Calculations on orthorhombic W2Re (space group Fmmm) ((001) plane strained biaxially by -1%) with DFT-PBEsol yield a density of states within about 0.2 eV of the Fermi level of 0.742 states/eV per atom, a mean Fermi velocity of 6.920 10⁵ m/s, an energy relative to the unstrained cell of 5.829 meV/atom and a mean in-plane stress, positive in tension of -6.133 GPa.

Calculations on rhombohedral ordered Zr0.5Ti0.5Ge (space group R-3m) (-0.8% axial strain in the [0001] direction) with rev-vdW-DF2 yield a density of states within about 0.2 eV of the Fermi level of 0.262 states/eV per atom, an energy relative to the unstrained cell of 0.083 meV/atom and a uniaxial stress, positive in tension of -0.306 GPa.

With rev-vdW-DF2, we obtain for ZrTaIrZn (space group P4mm) a density of states within about 0.2 eV of the Fermi level of 0.801 states/eV per atom and a mean Fermi velocity of 3.533 10⁵ m/s.

Calculations on orthorhombic InSbSeTe2 (space group Imm2) ((001) in-plane biaxial strain of +2.4%, no out-of-plane cell relaxation) with LAK yield a density of states within about 0.2 eV of the Fermi level of 0.386 states/eV per atom.

Calculations on rhombohedral RuCoSi4 (space group R-3m) (P = 20 GPa) with DFT-PBEsol (remark: doubtful: the average over energy may be far from the value at the Fermi level itself, and can even change the other way) yield a density of states within about 0.2 eV of the Fermi level of 0.314 states/eV per atom.

Calculations on monoclinic InGaNSb (space group Cm) with DFT (LDA) yield a density of states within about 0.2 eV of the Fermi level of 0.241 states/eV per atom.

With optB88-vdW, we obtain for MoZr2N3 (space group P-3m1) (on the lattice of HfZr2N3) a density of states within about 0.2 eV of the Fermi level of 0.539 states/eV per atom.

With AM05, we obtain for tetragonal MnFeCo3Ni3 (space group P4mm) a density of states within about 0.2 eV of the Fermi level of 1.282 states/eV per atom, a spin polarisation near the Fermi level of 4.03 % and a largest spin moment on one atom of 2.579 μB.

Calculations on trigonal CoCuSbP (space group P3m1) with RPBE yield a density of states within about 0.2 eV of the Fermi level of 0.548 states/eV per atom and a mean Fermi velocity of 4.835 10⁵ m/s.

With DFT-r2SCAN, we obtain for Li2AgTl (space group Fm-3m) a density of states within about 0.2 eV of the Fermi level of 0.295 states/eV per atom and a mean Fermi velocity of 11.31 10⁵ m/s.

Calculations on orthorhombic TiWAl2 (space group Pmmm) with DFT-PBE yield a density of states within about 0.2 eV of the Fermi level of 0.527 states/eV per atom and a mean Fermi velocity of 4.150 10⁵ m/s.

Calculations on CuAl2-type Pb2Au with DFT (LDA) yield a density of states within about 0.2 eV of the Fermi level of 0.363 states/eV per atom.

Calculations on cubic Pt (space group Fm-3m) with DFT-PBEsol yield a density of states within about 0.2 eV of the Fermi level of 1.783 states/eV per atom, a mean Fermi velocity of 4.315 10⁵ m/s, a shear modulus (Hill average) of 70.84 GPa, a Young's modulus (Hill average) of 196.2 GPa, an elastic constant C11 of 352.1 GPa and an elastic constant C12 of 248.7 GPa. In experiments on it, the shear modulus is 61.2 GPa (fcc), the Young's modulus is 168 GPa (293 K), the C11 is 347 GPa (fcc) and the C12 is 251 GPa (cubic, single crystal, 298 K).

Calculations on orthorhombic W6Ag (space group Fmmm) ((100) plane strained biaxially by +1.6%) with DFT-PBEsol yield a density of states within about 0.2 eV of the Fermi level of 0.538 states/eV per atom and a mean in-plane stress, positive in tension of 6.568 GPa.

Calculations on cubic Ta4Ge3C (space group P-43m) with LAK yield a density of states within about 0.2 eV of the Fermi level of 0.433 states/eV per atom.

Calculations on tetragonal KFe2Se2 (space group I4/mmm) (P = 1.5 GPa) with DFT (LDA) (remark: doubtful) yield a density of states within about 0.2 eV of the Fermi level of 0.520 states/eV per atom.